DFT results

- amorphous In-Ga oxide (In:Ga = 1:1), Ga atom (with a share of the trapped electrons; neighbours O at 1.89, 1.91 and 1.93 Å; nearest metal Ga at 2.58 Å; 1.56 Å from the defect) at an O vacancy holding one H (charge -1; as H on metal; the missing O was bonded to 1 In and 2 Ga; nearest metals Ga at 1.6 Å, Ga at 1.6 Å, In at 2.3 Å, In at 3.4 Å and Ga at 3.6 Å): LAK ΔSCF on r2SCAN geometries (remark: not checked against measurements; a learned potential made the glass; metals trap two of the electrons, and in HSE06 such forms are almost never as stable as charge +1; without the cell's charged background, about 0.2 eV higher per unit of positive charge) core-level Ga 2p binding-energy shift (relative to its element's mean in the defect-free film) -0.28 eV